Calculated properties

HSE06 gives F on O's site in amorphous In-Zn oxide (In:Zn = 5:1) (at an O site originally bonded to Zn at 1.93 Å, In at 2.10 Å, In at 2.14 Å) (remark: a learned potential made the glass; not checked against measurements; one site in one model; the ion has left its site, so it's more like an interstitial near a neutral vacancy; includes a lasting rearrangement of the glass) an E<sub>c</sub> − ε(+1/−1) of -1.28 eV.